At the r²SCAN level, monoclinic RbK₂AgF₆ (rubidium potassium silver fluoride) in P2₁/c shows a μ_Ag of 0.96 μB.

At the HSE level, VTeSe4 in P-1 shows a calculated energy gap of 0.00 eV.

At the r²SCAN level, tetragonal intermetallic Mg₄Pd₅Ag in P4/mmm shows a lightness (L*) of 83, an a* (CIELAB colour) of 0.00, a CIE 1976 b* coordinate of 7 and a C* value in CIELAB color space of 7.

According to r²SCAN, cubic intermetallic Sr₃Pt₄Al₄ in I4̄3m has a 5d-projected electron count per Pt site in the occupied bands of 9.3, a band center ε_5d − E_F of occupied Pt states of -3.35 eV, a 3p-projected electron count per Al site in the occupied bands of 2.3 and a band center ε_3p − E_F of occupied Al states of -3.28 eV.

At the r2SCAN+rVV10 level, monoclinic AgAuF₅ (silver gold fluoride) in C2/c shows a B_0 of 36 GPa.

At the r²SCAN level, tetragonal ordered Sr₀.₅Ca₀.₅IrN in P4̄m2 shows an average volume of strontium atoms by Bader partitioning of 17.5 Å³, an average volume of calcium atoms by Bader partitioning of 12.3 Å³, an average volume of iridium atoms by Bader partitioning of 25.4 Å³ and an average volume of nitrogen atoms by Bader partitioning of 12.3 Å³.

According to r²SCAN, cubic V₆PtAs (vanadium platinum arsenide) in Pm3̄ has a plasma frequency of 1.56 eV, a square root of the mean-square Fermi velocity of 1.10 ×10⁵ m/s and a bulk resistivity × electron mean free path of 25.5 ×10⁻¹⁶ Ω m².

According to r²SCAN, orthorhombic LaPd₃Ge (lanthanum palladium germanide) in Cmcm has a B_0 of 121 GPa.

At the r²SCAN level, tetragonal intermetallic Zr₂MoNi in P4/mmm shows a lightness (L*) of 80, an a* (CIELAB colour) of 0.00, a CIE 1976 b* coordinate of 5 and a C* value in CIELAB color space of 5.

At the r2SCAN+rVV10 level, La2GaTe in Cmcm shows a volume of 31.1 Å^3/atom.

According to HSE, Cs2Bi2ZnS5 in Pnma has a calculated energy gap of 2.40 eV.

At the r2SCAN+U level, orthorhombic Sr₂NpO₄ (strontium neptunium oxide) in Pbam shows a spin splitting between the valence band edges of 1.68 eV and an E_CBM(opposite spin) − E_CBM of 0.40 eV.

At the HSE level, NaIrTl2H6 in P-3m1 shows a calculated energy gap of 2.78 eV.

At the r²SCAN level, orthorhombic PtU₂S₄ (platinum uranium sulfide) in Fdd2 shows a cohesive energy of the solid of 5.62 eV per atom and a mass density of 8.87 g/cm^3.

According to r²SCAN, YAg6Ge2 in P4/mmm has a plasma frequency of 5.08 eV, a square root of the mean-square Fermi velocity of 7.54 ×10⁵ m/s, a bulk resistivity × electron mean free path of 15.3 ×10⁻¹⁶ Ω m², a minimum plasma frequency of 4.75 eV, a maximum plasma frequency of 5.68 eV and a product of resistivity and electron mean free path along the most favourable axis of 12.6 ×10⁻¹⁶ Ω m².

According to r2SCAN shifted to the HSE06 gap, trigonal ScTiSbO₆ in P3̄1c has a refractive index in the long-wavelength limit of 2.08, an optical dielectric constant of 4.35, a real refractive index (589 nm) of 2.14, a zero-frequency electronic birefringence Δn(0) of 0.106, a Δn(589 nm) of 0.113 and an Abbe number of 27.

According to r²SCAN, RbThReN4 in P21/m has an electron effective mass m* of 1.40 mₑ.

At the r²SCAN level, tetragonal intermetallic Y₃Cu₂Zn in P4/mmm shows a B_0 of 72 GPa.

At the r²SCAN level, tetragonal intermetallic Pd₁₅InBi₄ in P4/mmm shows a volume of 17.0 Å^3/atom.

At the r²SCAN level, cubic intermetallic NbFeNiAl in F4̄3m shows a B_0 of 190 GPa.

According to r²SCAN, Sn-119 Moessbauer spectrometry of tetragonal Ba₂Pd₄SnSb₃ (barium palladium tin antimonide) in P4̄m2 has a δ(Sn) relative to CaSnO₃ or SnO₂ of 2.16 mm/s, a nuclear quadrupole splitting of Sn of 1.52 mm/s, a tin electric field gradient (V_zz) of -18.4 ×10²¹ V/m² and a η_Q(Sn) of 0.00.

At the r2SCAN+U level, rhombohedral MnIn₂TiO₆ (manganese indium titanium oxide) in R3 shows an elastic modulus c15 of 3.3 GPa.

At the r²SCAN level, triclinic RhP₃O₉ in P1̄ shows a G of 32.6 GPa, a modulus of elasticity of 69.5 GPa, a transverse contraction ratio of 0.07, a mass density of 3.13 g/cm^3, an inverse volume compressibility of 23.2 GPa and a universal anisotropic index of 2.3.

According to r²SCAN, monoclinic Y₄PtSeS₂ in P2/m has an elastic modulus c44 of 59.8 GPa, an elastic modulus c55 of 51.4 GPa, an elastic modulus c66 of 46.4 GPa, an elastic modulus c15 of -12.4 GPa, an elastic modulus c25 of 20.4 GPa and an elastic modulus c35 of -1.6 GPa.